| formula | theory | remark | out-of-plane migration barrier through the layer from the landing site [eV] |
|---|---|---|---|
| single W atom on freestanding 1T-SnS2 monolayer with two S vacancies at nearest sites on opposite faces | HSE06+rVV10 on r2SCAN+rVV10 geometries | not checked against measurements; a trap on the path costs more to leave | 1.70 |